Q: What does r²SCAN give for a complex of tungsten at the hafnium position and calcium at the hafnium position in baddeleyite-type hafnium dioxide (charge-state-specific ground-state geometry) (remark: the supercell may bias an open shell's anisotropy; not checked against measurements)?
A: The lowest principal value of the elastic dipole (positive if it expands the crystal) (charge -1, Fermi level at the valence band top) is 1.2 eV, the middle principal value of the elastic dipole (positive if it expands the crystal) (charge -1, Fermi level at the valence band top) is 2.8 eV and the highest principal value of the elastic dipole (positive if it expands the crystal) (charge -1, Fermi level at the valence band top) is 7.8 eV.